Simulation summary

r2SCAN gives a dilute S solute in Ag (Fm-3m) (remark: it replaces Ag) a solution energy relative to the elemental solute of 0.28 eV, a solution enthalpy at the solid solubility limit of 0.66 eV, a volume change of 1.5 Å³ per solute atom and a maximum binding energy between the solute and a neighbouring vacancy of 0.26 eV.